{"formula": "In₂O₇Ti₂", "sg": "C2/m, monoclinic", "case": "(001)-plane biaxial strain: -1%", "xc": "MACE-MPA-0 (machine-learned potential)", "wavenumber of the lowest-lying optical phonon at the Brillouin zone centre (negative if imaginary) [cm^-1]": 106.7}
{"formula": "Ca2PtO4", "sg": "Pbam", "xc": "DFT-r2SCAN", "wavenumber of the lowest-lying optical phonon at the Brillouin zone centre (negative if imaginary) [cm^-1]": 97.81}